PBEsol on HSE06 geometries gives a nearest-neighbor Vac_Ga–F_N pair in GaN (gallium mononitride) (charge 0, spin 1/2, about C1 symmetry, nucleus: Ga with 4 N at 1.92 to 1.95 Å, 1.92 Å from the atom with the most spin) a quadrupole coupling eQVzz/h of ⁶⁹Ga of -11.3 MHz and a net spin on the atom (in its Voronoi cell) of -0.001 electrons.
HSE06 predicts that interstitial O next to interstitial O in β-Ga2O3 [C2/m] (charge -1, spin 1/2, about Ci symmetry, nucleus: Ga with 6 O at 1.92 to 2.08 Å, 4.4 Å from the atom with the most spin, mean of 2 alike) (remark: this charge is never the stable one) has a quadrupole coupling eQVzz/h of ⁶⁹Ga of 10.8 MHz, a field-gradient asymmetry η of 0.66, a net spin on the atom (in its Voronoi cell) of 0.001 electrons, a net p spin on the atom (in its PAW sphere) of 0.001 electrons and a net d spin on the atom (in its PAW sphere) of 0.001 electrons.